A gain peak (mostly the antisymmetric C-H stretch of CH3 bonded to N) in the infrared difference spectrum (after less before, reacting groups only, field normal to the surface, 20 cm-1 line width) of the step Hf(NEtMe)4 → Hf(NEtMe)3* + NEtMe* on Si(100)-p(2×2) (clean, buckled dimers) (1.2 nm² cell) was studied in r2SCAN+rVV10 (remark: not checked against measurements; the product may have lower forms), where its IR intensity increase ΔI per cell, as one line of the same peak height equals 30 km/mol.
Within HSE06 on r2SCAN geometries, a Zn atom (bonded to 4 O; 3.28 Å from the defect) at interstitial H (charge +1; as a hydroxyl; nearest metals Ga at 2.3 Å, Zn at 2.6 Å, Zn at 2.6 Å, Ga at 3.1 Å and Zn at 3.1 Å) in amorphous GaZnO_x (Ga/Zn = 2/1) (remark: such values missed their lab check; a learned potential made the glass) is found to have a ⁶⁷Zn quadrupole coupling C_Q (eQV_zz/h) of 22.7 MHz.
Within RPBE//r2SCAN+rVV10, the reaction O-TaCl4* + H2O → O-TaCl3(OH)* + HCl (co-reactant's ligand exchange; following O-H* + TaCl5 → O-TaCl4* + HCl; the grafted Ta is bonded to two O of the surface; one surface proton has also moved) on hydroxylated hexagonal La2O3(0001) surface with 10.0 OH/nm² (1.20 nm² cell) (remark: not checked against measurements; that state lies past the path's highest saddle) is found to have an adsorption energy prior to reaction, negative for binding of -0.34 eV.
The reaction N-InMe(NH2)* + NH3 → N-In(NH2)2* + CH4 (co-reactant's ligand exchange; following N-H* + InMe3 → N-InMe2* + CH4 and then N-InMe2* + NH3 → N-InMe(NH2)* + CH4; the grafted In is bonded to one N and two NH2 of the surface) on β-Si3N4(0001) with 6.0 NH2 and 6.0 NH per nm² (1.50 nm² cell) was studied in transition-state theory on r2SCAN+rVV10 (remark: this method missed its lab check on barriers), where its base-10 logarithm of the forward reaction rate (s⁻¹ per vacant site) for the gaseous reactant at 1 Torr and 100 °C equals -12.0, its base-10 logarithm of the forward reaction rate (s⁻¹ per vacant site) for the gaseous reactant at 1 Torr and 200 °C equals -9.0, its base-10 logarithm of the forward reaction rate (s⁻¹ per vacant site) for the gaseous reactant at 1 Torr and 300 °C equals -7.0, its base-10 logarithm of the forward reaction rate (s⁻¹ per vacant site) for the gaseous reactant at 1 Torr and 400 °C equals -5.5, its lg(k/s⁻¹) for passage over the barrier from the adsorbed state at 100 °C equals -6.6 and its lg(k/s⁻¹) for passage over the barrier from the adsorbed state at 200 °C equals -2.6.
Within one-shot HSE06 on r2SCAN+rVV10 orbitals and geometries, a vacuum-separated ZrO2 (111) slab containing 5 cation planes and constructed from the non-centrosymmetric orthorhombic structure (space group Pca2_1) (polar axis c, with 4 × (O added as a peroxide) on each face per 46 Å² cell) (remark: not checked against measurements) is found to have a shift in bulk-based ionization potential from the bare-slab value (averaged over both surfaces) of 0.59 eV.
Within r2SCAN+rVV10, Nb_6 cluster on hydroxylated α-Al2O3(0001) with 15.3 bridging OH groups per nm² (lowest form found, unreacted with the surface) (remark: this method missed its lab check; may include a change of the surface itself; rests on an intact structure that is metastable against reacting with the surface) is found to have a binding energy per atom relative to isolated adatoms (positive = bound) of 2.74 eV, a binding energy of one atom to the rest of the adsorbed cluster, relative to an isolated adatom (positive if bound) of 3.63 eV, a formation energy per atom relative to the bulk metal of 2.56 eV, an E_bind per atom, free-atom reference (positive = stable) of 4.20 eV, an E_frag (4 + 2 atoms, fragments adsorbed) of 4.92 eV and an E_frag (3 + 3 atoms, fragments adsorbed) of 5.91 eV.
A fluorine dopant on a carbon site neighboring a vanadium dopant on a silicon site in 4H-SiC [P63mc] (4H polytype, charge +2, spin 1, on the hexagonal site of C and the quasi-cubic site of Si, about C1 symmetry, nucleus: V with 3 C at 1.99 to 2.03 Å and 1 F at 2.06 Å, part of the defect and with the most spin) was studied in r2SCAN on HSE06 geometries (remark: not checked against measurements), where its ⁵¹V nuclear quadrupole coupling constant (NQCC) equals -5.82 MHz.
substitutional La on the Zr site in amorphous Zr41Si11N48 (mean over sites) was studied in r2SCAN (remark: a learned potential made the glass), where its q_Bader(La) equals 1.69 e, its volume enclosed by the zero-flux surfaces around La equals 19.6 Å3, its local moment on the La atom equals 0 Bohr magnetons and its separation of the lanthanum atom from its closest neighbor equals 2.37 Å.
Within r2SCAN, BeO [P63mc] (wurtzite structure, in shear on (0001) along [2-1-10], other stresses relaxed) is found to have a minimum phonon frequency over q-points commensurate with a small supercell at a shear strain of 28% (excluding acoustic modes at Γ, imaginary given as negative) of 3.40 THz.
Within transition-state theory with Eckart tunneling on ωB97M-V//ωB97X-D3(BJ), the gas-phase oxygen transfer RuCl2(CO)2 + N2O → RuOCl2(CO)2 + N2 (remark: this method missed its lab check on rates; a far lower saddle may exist) is found to have a decadic logarithm of the fraction of reactive collisions in the infinite-pressure limit at 100 °C of -17.0, a decadic logarithm of the fraction of reactive collisions in the infinite-pressure limit at 200 °C of -14.2, a decadic logarithm of the fraction of reactive collisions in the infinite-pressure limit at 300 °C of -12.4 and a decadic logarithm of the fraction of reactive collisions in the infinite-pressure limit at 400 °C of -11.0.
Within DD-RSH-CAM, Au on Mg's site in Mg3CdTe4 [P-43m] (an ordered alloy) (remark: a charge may not be stable; this method missed its lab check) is found to have a most positive thermodynamically stable charge state of 3 e.
Within r2SCAN-D4//ωB97X-D3(BJ), the pre-reactive complex in the gas-phase reaction of Ta(CH3)3Cl2 with CH3C(O)OH forming Ta(CH3C(O)O)(CH3)2Cl2 and CH4 (singlet) (remark: not checked against measurements) is found to have an enthalpy at 298 K with respect to the infinitely separated reactants of -42.0 kJ mol⁻¹.
The reaction 1/2 Cl2(g) → Cl(surface) on Cl adsorbed on clean Rh(100), coverage 20.9 nm⁻² (1.15 nm² cell) was studied in r2SCAN+rVV10 (remark: this method missed its lab check; a rebuilt layer, which a real surface needn't reach; its electronic state is in doubt; r2SCAN+rVV10's magnetism here may be an artefact), where its average ΔE of reaction over the coverage range from zero to the present coverage equals -1.40 eV and its mean reaction energy between 13.9 nm⁻² and this coverage equals -0.83 eV.
hexafluorobutadiene adsorbed on fluorinated rutile TiO2(110), with 5.2 terminal F and 5.2 bridging F per nm² (coverage 0.87 per nm², intact) was studied in HSE06-D3//r2SCAN+rVV10 (remark: not checked against measurements; the program warned about an electronic state; the gap nearly closes, so it's sensitive to the cell and method; depends on the slab's thickness; the surface is metastable, as it has a lower form), where its adsorption energy, defined as E(adsorbate/surface) − E(surface) − E(free adsorbate) equals -0.28 eV.
The nitrogen–hydrogen complex (N_O–H_i) in InGaZnO4 [P2/m] (with its cations ordered, on the O site with 2 Ga + 2 Zn neighbours at a mean 2.03 Å, net spin 1 μB at charge +1 and 0 μB at charge 0, in a metastable form at charge 0) was studied in DD-r2SCAN (remark: one charge is never the lowest (negative U); the pair isn't bound at some charges; such values missed their lab check), where its E_rel (q = +1, from the q = 0 geometry) equals 1.22 eV, its electron–phonon coupling strength (Huang–Rhys factor) in charge state +1, from the geometry of charge state 0 equals 45, its effective phonon energy ħΩ in charge state +1, along the +1/0 configuration coordinate equals 23 meV, its E_rel (q = 0, from the q = +1 geometry) equals 1.42 eV, its electron–phonon coupling strength (Huang–Rhys factor) in charge state 0, from the geometry of charge state +1 equals 46 and its effective phonon energy ħΩ in charge state 0, along the +1/0 configuration coordinate equals 27 meV.
Ga on Mg's site next to Ga on Mg's site in MgO [Fm-3m] (charge +1, spin 1/2, about C2v symmetry, nucleus: Ga with 6 O at 2.03 to 2.04 Å, part of the defect, 3.07 Å from the atom with the most spin) was studied in DD-PBE0 on HSE06 geometries (remark: this charge is never the stable one), where its ⁶⁹Ga quadrupole coupling constant equals 2.61 MHz and its Voronoi spin population of the atom equals 0.004 electrons.
Within r2SCAN, an O atom (bonded to 3 Ga; 2.69 Å from the defect) at an O vacancy holding one H (charge +1; as H on metal; the missing O was bonded to 3 Ga; nearest metals Ga at 1.8 Å, Ga at 2.0 Å, Ga at 2.1 Å, Ga at 3.1 Å and Ga at 3.6 Å) in amorphous InGaO_x (In/Ga = 1/5) (remark: such values missed their lab check; a learned potential made the glass; the sign means little, as η is near 1) is found to have a ¹⁷O quadrupolar coupling constant C_Q of 4.23 MHz and a quadrupole asymmetry parameter η of 0.98.
bond cleavage in Ta(CH3O)2(NH2)* yielding Ta(CH3O)2(NH)* + H* on ε-TaN(10-11) terminated by N atoms was studied in rev-vdW-DF2 (remark: the barrier may be too low, as DFT didn't follow the whole path), where its r(N···H) of the scissile bond in the transition structure equals 1.32 Å, its abs(ν_imag) at the TS, rigid slab equals 1297 cm-1, its Bader charge on the adsorbate in the transition state (net) equals -0.20 e and its ZPE(TS) − ZPE(reactant state) equals -0.19 eV.
IrAl3 [P63/mmc] (Na3As-type structure, in shear on (0001) along [-12-10], other stresses relaxed) was studied in r2SCAN, where its minimum phonon frequency over q-points commensurate with a small supercell at a shear strain of 17.5% (excluding acoustic modes at Γ, imaginary given as negative) equals 1.52 THz.
Within HSE06 ΔSCF on r2SCAN geometries, a Zn atom (neighbours O at 1.94, 1.94 and 2.06 Å; H at 1.58 Å; nearest metal Zn at 2.87 Å; 1.58 Å from the defect) at interstitial H (charge -1; as H on metal; nearest metals Zn at 1.6 Å, In at 2.0 Å, Zn at 2.7 Å, Zn at 2.8 Å and Zn at 3.1 Å) in amorphous mixed oxide of indium, gallium and zinc in the atomic proportions 4:2:3 (remark: not checked against measurements; a learned potential made the glass; usually not the lowest form at this charge; includes a lasting rearrangement of the glass; without the cell's charged background, about 0.2 eV higher per unit of positive charge) is found to have a Zn 2p XPS binding energy shift vs. the mean over Zn atoms in the defect-free film of 0.08 eV.
Within rev-vdW-DF2//r2SCAN+rVV10, the reaction H(surface) + HBr(g) → Br(surface) + H2(g) on H-terminated Ge(111) (one H per top Ge atom) with 2.4 H per nm² replaced by Br (1.25 nm² cell) (remark: r2SCAN+rVV10 missed its lab check on metals) is found to have an average ΔE of reaction over the coverage range from zero to the present coverage of -0.95 eV and a mean reaction energy between 0.8 nm⁻² and this coverage of -0.94 eV.
Within RPBE//rev-vdW-DF2, the reaction CH3CH2OH* → CH2CH2OH* + H* on Ru(0001) precovered with 0.6 cymene per nm² (1.59 nm² cell, cymene: p-cymene) is found to have an activation energy (E_a) relative to the adsorbed reactant state of 0.89 eV and an E_a,rev (from separately adsorbed products) of 0.68 eV.
An O atom (bonded to 2 In and 2 Zn at 2.00 to 2.19 Å) in amorphous InZnO_x (In/Zn = 1/5) (defect-free, quenched sample 6) was studied in r2SCAN (remark: such values missed their lab check; a learned potential made the glass), where its ¹⁷O quadrupolar coupling constant C_Q equals -2.54 MHz and its quadrupole asymmetry parameter η equals 0.43.
a gallium dangling bond back-bonded to three arsenic atoms near the interface of Al2O3 with the (110) surface of In0.5Ga0.5As (1.2 Å into the In0.5Ga0.5As from interface 1, the upper (110) face of In0.5Ga0.5As against Al2O3, total charge 0, reaction: Ga• + H2 → Ga-H + H) was studied in HSE06 + transition-state theory with a kT/h prefactor (remark: one path at one site in one model; the released atom ends up bonded, not free; not checked against measurements), where its log10 of the ZPE-corrected forward rate constant in s⁻¹ at 125 °C equals 5.7 and its log10 of the ZPE-corrected forward rate constant in s⁻¹ at 400 °C equals 8.9.